Calculated properties

- Ba2DyNpO6 (C2/m): r2SCAN meta-GGA (remark: 4f levels left out) formation enthalpy with spin-orbit coupling -3.487 eV per atom
- NbIr3 on Cd2SeTe(001): r²SCAN with HSE06 band edges (remark: this method failed its lab check) Schottky barrier to the conduction band 0.04 eV, Schottky barrier to the valence band 1.06 eV
- trigonal Ba₆AgP (No. 163): r2SCAN meta-GGA number of 5p electrons per barium atom in filled states 6.0, mean energy of the filled barium 5p states measured from the Fermi level -14.61 eV, number of 4d electrons per silver atom in filled states 9.9, mean energy of the filled silver 4d states measured from the Fermi level -4.94 eV, number of 3p electrons per phosphorus atom in filled states 5.0, mean energy of the filled phosphorus 3p states measured from the Fermi level -2.07 eV
- hexagonal La₃Mg₃PdAu₂ (No. 189): r2SCAN meta-GGA Au-site Vzz 30.4 ×10²¹ V/m², ηQ(Au) 0.00, absolute value of the nuclear quadrupole coupling constant of gold 403 MHz, highest NQR transition frequency for Au 201 MHz
- CuC2NH2Br (P-1), holes: HSE06 + SOC maximum PF/τ at room temperature 15 ×10¹⁰ W/(m K² s), maximum PF/τ at 600 K 19 ×10¹⁰ W/(m K² s), maximum PF/τ at 900 K 21 ×10¹⁰ W/(m K² s)
- La2Pd3AuSn4 (P-4m2): r2SCAN meta-GGA Au-site Vzz -6.77 ×10²¹ V/m², ηQ(Au) 0.00
- Y2Ir2Ge (C2/c), 193Ir Mössbauer spectrum: r2SCAN meta-GGA electric quadrupole splitting at the iridium nucleus -5.34 mm/s, Ir-site Vzz -30.8 ×10²¹ V/m², ηQ(Ir) 0.89
- orthorhombic Pt₂B (No. 70): r2SCAN meta-GGA width of the hyperbolic region 0.00 eV
- rhombohedral B₆C (No. 166), n-type carriers: HSE06 + SOC thermopower at 900 K for a doping level of 1e+18 cm⁻³ -2 uV/K, thermopower at 900 K for a doping level of 1e+19 cm⁻³ -10 uV/K, thermopower at 900 K for a doping level of 1e+20 cm⁻³ -70 uV/K
- Rh3PdPt4 (I4/mmm): r2SCAN meta-GGA Weiss temperature θW 433 K
- rhombohedral Ba₂Rh₂Ga (No. 166): r²SCAN+rVV10 Ga-site Vzz 7.82 ×10²¹ V/m², ηQ(Ga) 0.00, absolute value of the nuclear quadrupole coupling constant of gallium 32.3 MHz, highest NQR transition frequency for Ga 16.2 MHz
- orthorhombic KMnF₃ (No. 62): r²SCAN + SOC orbital moment per Mn atom for M ∥ [−0.03 1 −0.02] 0.002 μB, orbital moment per Mn atom for M ∥ [0 0.01 1] 0.002 μB
- Ge5As2Te8 (P-3m1): HSE06 + SOC thermoelectric power of the undoped crystal at 600 K 137 uV/K, thermoelectric power of the undoped crystal at 900 K 111 uV/K
- In₀.₁₈₇₅Al₀.₈₁₂₅N/Al₀.₅₆₂₅Ga₀.₄₃₇₅N heterojunction, coherently strained to (0001)-oriented GaN: HSE06 + SOC (remark: the electron barrier from the first layer into the second missed its lab check) calculated band gap of In₀.₁₈₇₅Al₀.₈₁₂₅N 3.908 eV
- Fe3Rh4Ir2 (C2/m), 193Ir Mössbauer spectrum: r2SCAN meta-GGA electric quadrupole splitting at the iridium nucleus 0.38 mm/s, Ir-site Vzz 2.40 ×10²¹ V/m², ηQ(Ir) 0.38
- orthorhombic Y₄AuTe (No. 62), 197Au Mössbauer effect: r2SCAN meta-GGA electric quadrupole splitting at the gold nucleus -2.21 mm/s, Au-site Vzz -19.1 ×10²¹ V/m², ηQ(Au) 0.76